{"compound": "orthorhombic hydrocyanic acid", "space_group": "No. 44", "method": "BSE on r2SCAN", "X-ray linear dichroism (XLD) at the nitrogen K edge [Mb]": 15.902, "energy of the first N K-edge peak below the conduction band minimum (BSE) [eV]": 6.4}